We ran TM on orthorhombic Ga$_{3}$AlP$_{2}$As$_{2}$ (space group No. 42) (shear strain of +1.8% between the [010] and [001] directions) (remark: doubtful: the cell isn't fully relaxed) and found that its E$_{strain}$ is 0.962 meV/atom and its stress in shear is 1.122 GPa.

We ran r²SCAN on rhombohedral Sr$_{3}$La$_{4}$O$_{9}$ (space group No. 146) and found that its volume is 18.6 Å³ per atom.